Simulation summary

Formula; Case; Theory; Remark; Result
amorphous form of InGaZnO4; "Zn atom (bonded to 4 O; 2.76 Å from the defect) at an O vacancy (charge +2; the missing O was bonded to 1 In, 1 Ga and 1 Zn; nearest metals In at 2.2 Å, Ga at 2.4 Å, Zn at 2.7 Å, Zn at 2.8 Å and In at 3.2 Å)"; r2SCAN; "not checked against measurements; a learned potential made the glass; without the cell's charged background, about 0.2 eV higher per unit of positive charge; with the core hole its sign may differ"; "initial-state Zn 1s binding-energy shift (relative to its element's mean in the defect-free film) 0.60 eV; initial-state Zn 1s binding-energy shift (relative to the same atom without the defect) 0.48 eV"
amorphous In-Ga-Zn oxide (In:Ga:Zn = 1:3:2); "Zn atom (bonded to 6 O; 2.73 Å from the defect) at interstitial H (charge +1; as a hydroxyl; nearest metals Zn at 2.4 Å, In at 2.4 Å, Zn at 2.5 Å, Zn at 2.7 Å and Zn at 2.7 Å)"; HSE06 on r2SCAN geometries; "such values missed their lab check; a learned potential made the glass"; quadrupole coupling C_Q of ⁶⁷Zn 12.3 MHz
Co(CO)2(NO)* dissociation into Co(CO)(NO)* and CO* on the Al/Co-terminated CoAl(110) surface; -; rev-vdW-DF2; -; "Co-C distance in the transition state (breaking bond) 2.88 Å; magnitude of the transition state's imaginary frequency (rigid slab) 44 cm-1; net Bader charge on the adsorbate in the transition state -1.23 e; zero-point correction to the forward barrier -0.01 eV"
gas-phase dissociative electron attachment e⁻ + Hf(OiPr)4 → Hf(OiPr)3 + OiPr⁻; -; r2SCAN-D4//ωB97X-D3(BJ); not checked against measurements; thermochemical threshold energy at 0 K 3.29 eV
Pt(111) with 0.9×10¹⁴ cm⁻² Cl adsorbed on the terrace; etch step *PtCl3 + *Cl → PtCl4(g) (the Pt is an adatom, and takes Cl from the terrace), 1.07 nm² cell; RPBE//r2SCAN+rVV10; "not checked against measurements; its electronic state is in doubt"; "reaction energy (to the adsorbed products, before desorption) 0.27 eV; reaction energy (to the adsorbed product in its lowest form found) 0.19 eV"
complexation of aqueous [NbO(OH)3(H2O)2] by H3PO4 to form [NbO(H2PO4)(OH)2(H2O)2] with loss of H2O; ligand, in any protonation state: phosphate; ωB97M-V/SMD//B3LYP-D4 with 12 explicit outer waters plus a DLPNO-CCSD(T) correction found without them; not checked against measurements, and ωB97M-V/SMD's mean absolute error on binding constants is 1.8 log units; log10 of the equilibrium constant at 25 °C 5.3
clean (110) surface of molybdenum; "H2O adsorbed on a full inhibitor layer of acetic acid (bound by AcOH → C2H3O* + O* + ½ H2; 3.9 per nm²), 1.54 nm² cell"; r2SCAN+rVV10; -; "change in the cell's dipole moment on adsorption (positive if its positive end points outward) -0.24 e Å; change in work function on adsorption 0.28 eV; zero-point correction to the adsorption energy 0.08 eV; harmonic entropy of adsorption (250 °C, 1 bar) -125 J/(mol K)"
hydroxyl-covered (0001) face of alpha-Al2O3 with 15.3 bridged OH groups/nm²; "band of the Al-O stretch of OH bonded to two Al (mixed with the motion of the slab's own bonds; one mode per cell) at the reacting site after the step O-H* + SiMe2(NMe2)2 → O-SiMe2(NMe2)* + HNMe2, 1.4 nm² cell"; rev-vdW-DF2; the product may have lower forms; mean length of the stretching bonds 1.823 Å
fluorine at the symmetric [-111] tilt boundary Σ7 (321) of fcc rhodium; substituting for Rh, 1.23 solute atoms per nm²; LAK + Landauer transport; "the same calculation in r2SCAN missed its lab check on pure metals' clean boundaries; may not be converged"; "specific resistance added to the clean boundary's 0.024 fΩ m²; specific resistance 0.519 fΩ m²; mean electron reflection probability 54.7 %; Landauer conductance per area 1.054 ×10¹⁵ S/m²"
gaseous OsF3⁻; quintet, anion of: osmium trifluoride; ωB97X-D3(BJ); -; "Hirshfeld charge on the Os atom 0.08 e; least positive Hirshfeld charge on one F atom -0.40 e; most positive Hirshfeld charge on one F atom -0.34 e; Hirshfeld spin population on the Os atom 3.45; lowest Hirshfeld spin population on one F atom 0.16; highest Hirshfeld spin population on one F atom 0.24"
interstitial O in non-crystalline Ga-Zn oxide of metal ratio Ga:Zn = 2:1; at a site where it rests at charge 0 as a peroxide ion, with O bonded to Ga at 1.92 Å, Zn at 1.96 Å, and O bonded to Ga at 1.87 Å; HSE06 (relaxed in HSE06); "a learned potential made the glass; not checked against measurements, and a related check on crystals missed; one site in one model"; transition level above valence band (0/-2) 0.93 eV
zinc and zirconium co-doped GaN, hexagonal BN-like polymorph with planarity enforced, 8.33% and 8.33% of cation sites respectively; stress-free, one quasi-random Ga40Zn4Zr4N48 cell; LDA; not checked against measurements; "lattice constant a 3.320 Å; lattice constant c 4.684 Å"